hybrid DFT (HSE06) predicts that IrNb6Ru (#200) (remark: doubtful: it includes the strain energy of another functional's geometry) has an E_form of -0.46 eV per atom.
DFT (PBEsol) gives CsK4CuO2Se (P4/mmm) an E_form of -1.09 eV per atom.
SCAN predicts that Ag2Cl3Cs (#71) (remark: doubtful: it includes the strain energy of another functional's geometry) has an E_form of -1.18 eV per atom.
DFT (LDA) gives Hf2GaC (P63/mmc) an E_form of -0.83 eV per atom.